Calculated properties

Calculations on a Ti atom (bonded to 4 O, and to O of the surface) of intact adsorbed Ti(OMe)4 on hydroxylated monoclinic HfO2(-111), with 2.3 terminal OH and 2.3 bridging OH per nm² (coverage 0.76 per nm²) with r2SCAN ΔSCF on r2SCAN+rVV10 geometries (remark: not checked against measurements; a bond of the surface opens; less sure for a transition metal in a compound) yield an initial-state part of the Ti 2p3/2 shift (relative to Ti bonded to 4 O in gaseous Ti(OMe)4) of 2.08 eV.